First-principles data

| crystal | case | theory | remark | energy with respect to the bulk monoclinic (P21/c) phase and isolated H2O at 0 K [meV per cation] | polymorph energy of the bulk from which the slab was cut, measured from the monoclinic (P21/c) bulk [meV per cation] |
|---|---|---|---|---|---|
| slab model of the antipolar orthorhombic Pbca Hf0.5Zr0.5O2 (201) surface (free-standing, 8 cation layers) | indexing cell: 10.0 × 5.2 × 5.1 Å, cation order: alternating Hf/Zr planes, H2O coverage: 6 per 75 Å² cell on each face | LDA on r²SCAN+rVV10 geometries | not checked against measurements | -101.2 | 26.8 |
| free-standing (101) slab of nonpolar orthorhombic (Pbcn) HfO2 with 8 cation layers | indexing cell 4.9 Å × 5.7 Å × 5.2 Å, H2O uptake of 2 per 41 Å² per side | r²SCAN on r²SCAN+rVV10 geometries | not checked against measurements | 199.0 | 92.7 |